Computed values

RPBE on r2SCAN geometries predicts that vacancy-assisted gold migration in molybdenum disilicide (space group I4/mmm) (on Mo's site, paired with a vacancy of Mo, rich limits set by the pure elements or spontaneous vacancies, ignoring other compounds) (remark: the same calculation in r2SCAN missed its lab check; may not be converged with the cell's size; an upper bound; diffusion in real samples may be far faster) has a Q with thermal equilibrium vacancies (Mo-rich limit) of 9.02 eV and a Q with thermal equilibrium vacancies (Si-rich limit) of 7.64 eV.